According to RPBE, Co substitutionals on Si sites at the (011) TB in C54 TiSi<sub>2</sub> (0.88 solute atoms per nm², with a the shortest axis and c the longest) (remark: not checked against measurements) has a segregation energy from the same sort of site in bulk TiSi2 (negative if bound) (most stable site) of -0.55 eV.